DFT results

According to PBE, Ni2GeSi(100) surface (space group P21) (9.3 Å slab) has a work function of 4.57 eV. According to PBE+D3(BJ), SrZn2PSb (space group P3m1) has a density of states within about 0.4 eV of the Fermi level of 0.070 states/eV per atom. At the rev-vdW-DF2 level, TiVSi4(010) surface (space group Amm2) (7.0 Å slab) shows a density of states within about 0.2 eV of the Fermi level of 0.548 states/eV per atom. At the GLLB-SC level, Ge2SeTe (space group P21/m) shows a hole mass (harmonic mean over directions) of 0.141 m_e.